Task: estimate the r²SCAN result for a (11-2)-oriented monoclinic Sn2Sr5N6 surface (space group C2/c).
Answer: ionization potential (IP) 3.29 eV

Task: estimate the r²SCAN+rVV10 result for a (30-1)-oriented monoclinic ordered Mg0.6Hg0.4Se surface (space group C2).
Answer: ionization potential (IP) 6.10 eV

Task: estimate the r²SCAN+rVV10 result for a (011)-oriented monoclinic C4P2F12 surface (space group P21/c).
Answer: ionization potential (IP) 7.44 eV

Q: What does r²SCAN give for a (100)-oriented pyrite-type PtP2 surface (space group Pa-3)?
A: The ionization potential (IP) is 5.58 eV.

Task: estimate the r²SCAN result for a (011)-oriented orthorhombic Sc2SeS2 surface (space group Immm).
Answer: ionization potential (IP) 6.22 eV

Task: estimate the r²SCAN result for a (102)-oriented tetragonal ordered Hg0.5Zn0.5S surface (space group I-42d).
Answer: ionization potential (IP) 6.05 eV

Q: What does r²SCAN give for a (11-20)-oriented trigonal Hf5Sr24SiO36 surface (space group P-3)?
A: The ionization potential (IP) is 3.76 eV.

Q: What does r²SCAN give for a (001)-oriented double perovskite WMgGdNaO6 surface?
A: The ionization potential (IP) is 5.43 eV.

Task: estimate the r²SCAN+rVV10 result for a (001)-oriented orthorhombic Gd2SrO4 surface (space group Pnma).
Answer: ionization potential (IP) 5.19 eV

Q: What does r²SCAN give for a (11-20)-oriented glaserite-type Ru2NaRb3O8 surface?
A: The ionization potential (IP) is 4.51 eV.

Task: estimate the r²SCAN result for a (110)-oriented tetragonal GaAgS2 surface.
Answer: ionization potential (IP) 6.25 eV

Q: What does r²SCAN give for the (110) surface of Hg2SeS (space group P-4m2)?
A: The ionization potential (IP) is 5.60 eV.

Q: What does r²SCAN+rVV10 give for a (11-20)-oriented rhombohedral In4CdSb4S surface (space group R3m)?
A: The ionization potential (IP) is 4.91 eV.

Task: estimate the r²SCAN result for a (131)-oriented orthorhombic CoLa4O8 surface (space group Cmmm).
Answer: ionization potential (IP) 5.20 eV

Task: estimate the r²SCAN result for a (11-20)-oriented trigonal ordered Cd0.2Zn0.8S surface (space group P3m1).
Answer: ionization potential (IP) 6.27 eV

Q: What does r²SCAN give for a (010)-oriented monoclinic BeAg2SiS4 surface (space group Pc)?
A: The ionization potential (IP) is 6.21 eV.

Task: estimate the r²SCAN result for a (0001)-oriented trigonal Bi2BaO6 surface (space group P-31m).
Answer: ionization potential (IP) 5.19 eV

Task: estimate the r²SCAN+rVV10 result for a (0001)-oriented β-As2Te3 surface (space group R-3m).
Answer: ionization potential (IP) 4.98 eV

Q: What does r²SCAN give for a (0001)-oriented trigonal Al2CS surface (space group P-3m1)?
A: The ionization potential (IP) is 5.84 eV.

Q: What does r²SCAN give for a (100)-oriented monoclinic ZnLi2F4 surface (space group C2/m)?
A: The ionization potential (IP) is 8.15 eV.

Q: What does r²SCAN give for a (0001)-oriented hexagonal GaBa3N3 surface (space group P63/m)?
A: The ionization potential (IP) is 2.83 eV.

Q: What does r²SCAN give for a (100)-oriented rock salt SrO surface?
A: The ionization potential (IP) is 3.75 eV.

Q: What does r²SCAN+rVV10 give for a (310)-oriented monoclinic Bi2Se3O10 surface (space group C2/c)?
A: The ionization potential (IP) is 6.75 eV.

Q: What does r²SCAN give for a (01-12)-oriented 1:2 ordered perovskite Nb2CoBa3O9 surface?
A: The ionization potential (IP) is 4.14 eV.

Q: What does r²SCAN give for the (001) surface of Sr2GaO3Br (space group P4/nmm)?
A: The ionization potential (IP) is 6.88 eV.

Q: What does r²SCAN+rVV10 give for a (011)-oriented orthorhombic LiTeBr4 surface (space group Cccm)?
A: The ionization potential (IP) is 6.30 eV.

Task: estimate the r²SCAN result for a (01-12)-oriented rhombohedral InScF6 surface (space group R-3).
Answer: ionization potential (IP) 9.95 eV

Q: What does r²SCAN+D4 give for the (20-1) surface of Po2TeSe6 (space group C2/m)?
A: The ionization potential (IP) is 5.93 eV.

Q: What does r²SCAN give for the (010) surface of Mg2InSbN4 (space group Pmn21)?
A: The ionization potential (IP) is 5.11 eV.

Task: estimate the r²SCAN result for a (10-14)-oriented rhombohedral BaPbB2O6 surface (space group R-3).
Answer: ionization potential (IP) 6.04 eV

Q: What does r²SCAN give for a (101)-oriented tetragonal SrH2O surface (space group P4/nmm)?
A: The ionization potential (IP) is 4.30 eV.

Task: estimate the GGA-PBEsol result for a (100)-oriented tetragonal Cu2BaO2 surface (space group I41/amd).
Answer: ionization potential (IP) 3.52 eV